Crystal; Space group; Case; Theory; 0–0 transition energy for hole capture starting from charge state +1 [eV]; Franck–Condon relaxation energy on hole trapping by the +1 charge state [eV]; ⟨ħω⟩ (h⁺ capture, initial q = +1) [meV]; Lower bound on the Huang–Rhys factor S for hole capture in charge state +1; Classical NMP hole-capture barrier (initial charge state +1) [eV]; Peak photon energy emitted if hole capture by the +1 charge state is radiative [eV]
Al7BN8; No. 8; niobium-on-aluminum substitution (Nb_Al), chemically ordered alloy, 4b site, 4 N neighbors, mean bond length 1.90 Å; DD-RSH-CAM; 3.43; 1.39; 68; 20.3; 0.75; 2.04